DFT results

orthorhombic Co2 Fe1 (space group Cmmm, No. 65) by GGA-PBEsol (remark: not the ground state) -> enthalpy of formation 0.10 eV per atom
Mg3Al2S6 (space group R3) by r²SCAN -> enthalpy of formation -1.46 eV per atom